| Formula | Case | Method | Remark | Result |
|---|---|---|---|---|
| aqueous deprotonation with ligand loss [Ag(C2H8N2)(H2O)2]⁺ → [Ag(C2H8N2)(OH)] + H2O + H⁺ | ligand, in any protonation state: ethylenediamine | PBE0-D3(BJ)/SMD//B3LYP-D4 with 12 explicit outer waters | the same calculation in ωB97M-V/SMD missed its lab check; the method's mean absolute error on like measurements is 2.2 log units | pKa (25 °C) 8.1 |
| acid dissociation equilibrium [Co(C6H5N3)(H2O)5]³⁺ ⇌ [Co(C6H5N3)(OH)(H2O)4]²⁺ + H⁺ in water | ligand, in any protonation state: benzotriazole | r2SCAN-D4/SMD//B3LYP-D4 with no outer waters and a literature proton hydration energy | the same calculation in ωB97M-V/SMD missed its lab check; the method's mean absolute error on like measurements is 4.0 log units | pKa (25 °C) -4.1 |
| [Ce(HSO4)(H2O)8]³⁺ ⇌ [Ce(SO4)(H2O)7]²⁺ + H2O + H⁺ (aq) | ligand, in any protonation state: sulfate | ωB97M-V/C-PCM//B3LYP-D4 with no outer waters and a literature proton hydration energy | the same calculation in ωB97M-V/SMD missed its lab check | pKa (25 °C) -20.2 |
| dissociation equilibrium [Cu(C3H4N2)2(H2O)4]²⁺ ⇄ H⁺ + [Cu(C3H4N2)2(OH)(H2O)2]⁺ + H2O in aqueous medium | ligand, in any protonation state: pyrazole | ωB97M-V/C-PCM//B3LYP-D4 with no outer waters and a literature proton hydration energy | the same calculation in ωB97M-V/SMD missed its lab check | pKa (25 °C) 3.5 |
| aqueous equilibrium [Ce(C2HO4)(H2O)8]³⁺ ⇌ [Ce(C2O4)(H2O)6]²⁺ + 2 H2O + H⁺ | ligand, in any protonation state: oxalate | ωB97M-V/SMD//B3LYP-D4 with 12 explicit outer waters | this method missed its lab check; the method's mean absolute error on like measurements is 1.6 log units | pKa (25 °C) -7.2; standard reaction Gibbs energy at 25 °C -41.2 kJ/mol |
| equilibrium [La(HSO4)(H2O)7]²⁺ + H2O ⇌ [La(SO4)(H2O)8]⁺ + H⁺ in aqueous solution | ligand, in any protonation state: sulfate | LC-ωPBE-D3(BJ)/SMD//B3LYP-D4 with no outer waters and a literature proton hydration energy | the same calculation in ωB97M-V/SMD missed its lab check; the method's mean absolute error on like measurements is 4.1 log units | pKa (25 °C) 1.8 |